Computed values

Q: What does PBE+rVV10L give for a 2D form of W2MoTe3Se3 (remark: doubtful)?
A: The CBM depth below vacuum is 3.70 eV.

Task: estimate the PBE+D3(BJ) result for a (001)-oriented surface of MgSiO3 (magnesium metasilicate) (C2/m, #12) (22.2 Å thick).
Answer: CBM depth below vacuum 3.58 eV